First-principles data

With PBEsol, we obtain for trigonal CsAgSnCl6 in P312 a Hill-averaged shear modulus GH of 4.25 GPa, an E_VRH of 11.62 GPa, an elastic constant C11 of 24.23 GPa, an elastic constant C12 of 15.76 GPa and an elastic constant C13 of 9.98 GPa.
With SevenNet-0 (machine-learned potential), we obtain for Mg3GaN3 in P4/mmm a Hill-averaged shear modulus GH of 47.60 GPa, an E_VRH of 125.6 GPa, an elastic constant C11 of 246.2 GPa, an elastic constant C12 of 76.78 GPa, an elastic constant C13 of 48.20 GPa and an elastic constant C33 of 213.9 GPa.